Calculated properties

amorphous SiO₂ film surface with an areal OH density of 4.1/nm², reaction O-H* + SiMe2(C2H4CF3)(NMe2) → O-SiMe2(C2H4CF3)* + HNMe2 (SiMe2(C2H4CF3)(NMe2) = (dimethylamino)dimethyl(3,3,3-trifluoropropyl)silane), lateral cell area 1.45 nm², under 10 Pa of gas by transition-state theory on r2SCAN+rVV10 (remark: not checked against measurements; one patch of a glass that a learned potential made; the slab has a lower form) -> Arrhenius activation energy for desorption of the gaseous product at 250 °C 0.34 eV, log10 of the prefactor of desorption of the gaseous product in s⁻¹ at 250 °C 15.8, log10 k_des (k_des in s⁻¹) for the gaseous product at 250 °C 12.5